A (11-20) slab of ordered In0.25Al0.75P0.25As0.75 (P3m1) (thickness t = 6.1 Å) was studied in r²SCAN+D3(BJ), where its calculated E_gap equals 1.30 eV.
Within HSE06, cotunnite PbCl2 (Pnma) is found to have a calculated E_gap of 4.13 eV. Experiment gives PbCl2 (Pnma) a band gap of 4.86 eV (orthorhombic, 5 K, from n=1 and n=2 excitons, assumed hydrogenic, exciton series).
V7W6 (R-3m) was studied in r²SCAN, where its calculated E_gap equals 0.00 eV.
Within HSE06, a (101) slab of Ti3Cu2Ga (P4/mmm) (thickness t = 10.8 Å) is found to have a calculated E_gap of 0.00 eV.
Within PBEsol, NaC (Immm) is found to have a calculated E_gap of 3.36 eV.
Within HISS, the (110) surface of Nb3Au2 (I4/mmm) (4.8 Å film) is found to have a calculated E_gap of 0.00 eV.
InAl2PSb2 (Imm2) was studied in GW (G0W0@HSE06), where its calculated E_gap equals 1.77 eV.
Within HISS+SOC, the (100) surface of Ca2PtO4 (Pbam) (11.4 Å film) is found to have a calculated E_gap of 2.16 eV.
NbW3Mo8 (Cmmm) was studied in PBEsol, where its calculated E_gap equals 0.00 eV.
Within HSE06, a (11-20) slab of CaLaPd4Ga2 (thickness of about 9 Å, with substitution of the outermost Ca by Mg) is found to have a calculated E_gap of 0.00 eV.
Cu4LaSb3O4S2Se2 (I4mm) was studied in HSE06, where its calculated E_gap equals 1.01 eV.
Within PBEsol, SrMg2CrN4 (Pmn21) is found to have a calculated E_gap of 1.60 eV.